{"compound": "low-density amorphous InGaZnO₄ (5.53 g/cm³)", "system": "In atom (bonded to 4 O at 2.01 to 2.14 Å), defect-free, quenched sample 7", "method": "LAK on r2SCAN geometries", "remark": "such values missed their lab check, which had only other elements; a learned potential made the glass", "C_Q (e²qQ/h) of ¹¹⁵In [MHz]": 313}